DFT results

Task: estimate the PET-MAD-S 1.6 (machine-learned potential) result for WP in P-6m2.
Answer: B0 253 GPa

Task: estimate the HSE06@PBE result for Ga₂BP₃ in P3m1.
Answer: theoretical smallest valence-to-conduction band gap at the same k-point 1.748 eV

Task: estimate the rev-vdW-DF2 result for InBN2 in Aem2.
Answer: hole conductivity effective mass (directional harmonic mean) 1.138 m₀

Task: estimate the DFT-PBEsol result for Al₂GaB₂N₅ in Cm (remark: doubtful).
Answer: effective mass of electrons 0.41 m₀